crystal & symmetry & system & functional & result \\
\hline
Pd$_{2}$Au$_{2}$MoTe$_{5}$ & P$\bar{1}$, No. 2 & - & r2SCAN+rVV10 & theoretical density 9.44 g/cc; energy above the convex hull of competing phases 47 meV/atom; cohesive energy 3.73 eV atom⁻¹; DOS at the Fermi level 0.30 per eV per atom \\
Sr$_{8}$CoBi$_{3}$N$_{3}$ & P4/mmm, No. 123 & (101) facet & r2SCAN+rVV10 & γ$_{surf}$ 0.86 J m-2 \\
Cu2Ge2O5 & C2 & - & r2SCAN & atomic volume 10.4 Å^3/atom \\
YBiCoS5 & P1 & - & r2SCAN+rVV10 & calculated energy band gap 0.00 eV \\
AlWO$_{5}$ & P$\bar{1}$, No. 2 & - & HSE06+D3 & formation energy from the elements -2.25 eV atom⁻¹ \\
MoNi$_{2}$ZnP$_{3}$ & R3m, No. 160 & - & r2SCAN+rVV10 & magnetization M 0.00 Bohr magnetons per atom \\
Cu$_{2}$FeF$_{6}$ & Cmcm, No. 63 & - & r2SCAN+U & formation energy from the elements -1.96 eV atom⁻¹ \\
Ca$_{3}$LaNiTi$_{2}$N$_{6}$ & I4mm, No. 107 & u: 4.5, j: 0.93, double counting: fixed, bands: pbesol, kelvin: 600 & PBEsol+DMFT at 600 K with U = 4.5 eV, J = 0.93 eV and a fixed double counting, paramagnetic & band gap of the paramagnetic state from DMFT 0.0 eV; effective mass enhancement from dynamical mean-field theory 2.12; DMFT electronic specific heat coefficient per formula unit 36.5 mJ/(mol K²); DMFT long-time local moment along one axis in the paramagnetic state, maximum over sites 0.58 μB; largest unscreened (instantaneous) local moment along one axis within DMFT 1.14 μB \\
Cs$_{8}$Na$_{2}$Pb$_{2}$(N$_{3}$)S$_{6}$ & P$\bar{1}$, No. 2 & - & r2SCAN & magnetization M 0.00 Bohr magnetons per atom \\
Li$_{3}$Mg$_{2}$Mo$_{3}$O$_{8}$ & I2$_{1}$3, No. 199 & - & r2SCAN+U, by a search for non-collinear orders & net magnetic moment (non-collinear calculation) 0.00 μB per formula unit \\
In$_{4}$Si & R$\bar{3}$m, No. 166 & - & r2SCAN & atomic volume 26.2 Å^3/atom \\
ordered Cs$_{0.25}$K$_{0.5}$Li$_{0.25}$Ge$_{0.75}$Si$_{0.25}$ & Pnma, No. 62 & - & r2SCAN & atomic volume 31.1 Å^3/atom \\